DFT results

| Compound | Case | Method | Remark | Result |
|---|---|---|---|---|
| monoclinic HfO2 | La(Hf)-H(i) associate, charge 0, atom: O with 2 Hf at 1.98 to 2.10 Å and 1 La at 2.24 Å, 2.2 Å from the defect | r2SCAN | - | Bader charge of O (ground state) -1.29 e; change in the Bader charge of O (from the perfect crystal) 0.00 e |
| dried non-crystalline SiO2 with strained, surface-exposed Si and free OH at an areal density of 1.4 nm⁻² | surface O atom (bonded to 2 Si, and to Zr of the adsorbate; 0.6 Å below the adsorbate-free surface's top heavy atom) beside intact adsorbed ZrCp(NMe2)3, θ = 0.69 nm⁻² | r2SCAN on r2SCAN+rVV10 geometries | one small patch, and a learned potential made the glass; the surface is metastable, as it has a lower form; partly dissociated, with a bond stretched by over 18%; at best metastable, as a reacted form is lower | Bader charge of O (ground state) -1.51 e; Bader charge of O (with the core hole, counting its charge) -0.91 e |
| baddeleyite (ZrO2) | Mg(Zr)-N(O) associate, O site (3 × Zr, 2.05–2.16 Å), q = +3 | r2SCAN | - | Bader charge of O (one atom 3.9 Å from the defect's centre) -1.31 e; Bader charge of O (one atom 4.0 Å from the defect's centre) -1.32 e; Bader charge of O (one atom 4.1 Å from the defect's centre) -1.35 e; Bader charge of O (one atom 4.9 Å from the defect's centre) -1.33 e; Bader charge of O (one atom 5.4 Å from the defect's centre) -1.33 e |
| hydroxyl-terminated α-Al2O3(0001) at a bridging OH coverage of 15.3 nm⁻² | surface O atom (bonded to H and Al, and to Al of the adsorbate; 0.2 Å above the adsorbate-free surface's top heavy atom) beside the adsorbed product of the step O-AlMeCl* + O3 → O-AlCl(CH2-OOOH)* (earlier: AlMe2Cl monomer binds at O-H and loses Me as CH4), θ = 0.73 nm⁻² | r2SCAN on r2SCAN+rVV10 geometries | the product may have lower forms | Bader charge of O (ground state) -1.54 e; Bader charge of O (with the core hole, counting its charge) -0.95 e |